MoPt (space group P4/mmm), (101) surface, 9.0 Å film by HSE (remark: doubtful: it includes the strain energy of another functional's geometry) → surface energy 2.4 J/m²
HfMgSc14 (space group P4/mmm) by r²SCAN → unit-cell edge length a 6.520 Å, c-axis lattice parameter 9.292 Å
Au2Ni4Si7(001) surface (space group C2/m), 22.4 Å film by HSE (remark: doubtful: it includes the strain energy of another functional's geometry) → surface energy 2.0 J/m²
NSc2 (space group I41/amd) by r²SCAN → E_f -1.4 eV per atom
AgPd4Sc3 (space group R-3m), Co on the Pd site (CoPd) (next to 3 Ag, 6 Pd and 5 Sc), 1 in 16 by WC (remark: doubtful: it includes the strain energy of another functional's geometry) → energy of substitution 1.4 eV
In3Li2NaNb3Rh3 (space group Imm2) by HSE → Hill shear modulus 68.15 GPa, aggregate Young's modulus Y (VRH) 177.1 GPa, excess enthalpy over a mechanical mixture of F-43m LiNbRhIn and F-43m NaNbRhIn 5.992 meV/atom, νH 0.300, longitudinal sound velocity vl (polycrystalline) 5.327 km s⁻¹, vt (polycrystal) 2.849 km s⁻¹
Al3In4P6Sb (space group P1), Se on the P site (SeP) (site 1 of 6), 1 in 12 by r²SCAN (remark: doubtful) → energy of substitution 0.6 eV
Ga2La3Rh4 (space group C2/m) by r²SCAN → E_f -0.8 eV per atom
AsBr6CdTl(11-20) surface (space group P312), 3.5 Å film by DFT-LDA → E_vac − E_VBM 6.7 eV
GeSY(101) surface (space group P4/nmm), 10.3 Å film by HISS+SOC (remark: doubtful: it includes the strain energy of another functional's geometry) → surface energy 0.9 J/m²
Al8As3Sb5 (space group Pm), neutral Al vacancy (site 4 of 6), 64-atom cell, from the pure elements by PET-OMat-S (machine-learned potential) → energy of formation 2.5 eV
Br2Cl2Mn (space group P-1), Bi on the Mn site (BiMn), 1 in 6 by r2SCAN+rVV10 → total spin magnetic moment of the cell 14 Bohr magnetons, maximum atom-resolved spin moment 3.067 Bohr magnetons
GeMnNb2 (space group Ama2) by r²SCAN → calculated E_gap 0.0 eV
CuMg4Rh3 (space group I4/mmm) by SevenNet-0 (machine-learned potential) → C44 60.80 GPa, νH 0.356, longitudinal sound velocity vl (polycrystalline) 4.922 km s⁻¹, vt (polycrystal) 2.326 km s⁻¹, Debye temperature derived from elastic moduli 313.6 K
C3HfZr2(10-10) surface (space group P-3m1), 14.2 Å film by r²SCAN → average nearest-neighbor distance 2.239 Å, geometric slab thickness excluding atomic radii 13.04 Å, shortest interatomic distance 2.137 Å
Ge3C5 (space group Cm) by DFT-LDA → average electron effective mass 0.46 m0
Au12In6Pd(0001) surface (space group R-3), 8.0 Å film by HSE → WF 4.6 eV
SSe3Sn2 (space group Cm), ultrathin sheet, 1 layer by HSE06+D3 (remark: doubtful) → E_vac − E_VBM 6.6 eV
C8MoSi7 (space group P3m1) by GFN1-xTB (tight binding) → bulk elastic modulus 184 GPa
NbS (space group P3m1), Li on the Nb site (LiNb), 1 in 18 by PET-OMat-S (machine-learned potential) → energy of substitution -0.8 eV
B2FeMn2 (space group P4/mbm) by MACE-MPA-0 (machine-learned potential) → bulk elastic modulus 219 GPa
Mg6Y2Zr (space group P6/mmm), neutral vacant Mg site (VMg), 27-atom cell by HSE → D(E) averaged from about 0.4 eV below to about 0.4 eV above EF 0.706 states/eV per atom
NaCrF6 (space group Fm-3m), Sr substituting for Na, 1 in 4 by r2SCAN+rVV10 → spin polarization near the Fermi level 100 %, total spin magnetic moment of the cell 5 Bohr magnetons, maximum atom-resolved spin moment 1.226 Bohr magnetons
AsGa2P (space group P21/m), neutral vacant P site (VP), 32-atom cell, from the pure elements by PBEsol+D3 (remark: doubtful: it includes the strain energy of another functional's geometry) → energy of formation 2.2 eV